{"formula": "interstitial H2 molecule in amorphous In-Ga-Zn oxide (In:Ga:Zn = 4:2:3)", "case": "site-averaged next to voids, Fermi level at Ec, reference state: gaseous H2", "xc": "HISS", "remark": "a learned potential made the glass; not checked against measurements", "defect formation energy ΔEf (charge state 0, H2 not dissociated) [eV]": 0.23}
{"formula": "Rh(CO) on the (111) surface of rhodium", "xc": "r2SCAN+rVV10//rev-vdW-DF2", "remark": "the same calculation in rev-vdW-DF2 missed its lab check; the slab's lower magnetic state isn't used", "E_f (vs. Rh(s), CH4(g), H2O(g), H2(g)) [eV]": 2.22}
{"formula": "N on O's site in amorphous In-Ga oxide (In:Ga = 1:5)", "case": "at an O site originally bonded to Ga at 1.84 Å, Ga at 1.84 Å, Ga at 1.92 Å, Fermi level at the conduction band minimum, against ½N2 and ½O2", "xc": "DD-PBE0", "remark": "a learned potential made the glass; not checked against measurements, and a related check on crystals missed; one site in one model; includes a lasting rearrangement of the glass", "ΔEf (charge +1) [eV]": 5.76}
{"formula": "CCHC(C)CHC on the (10-11) surface of ruthenium", "xc": "optB88-vdW//rev-vdW-DF2", "remark": "the same calculation in rev-vdW-DF2 missed its lab check", "energy of formation from CH4(g) and H2(g) [eV]": 5.51}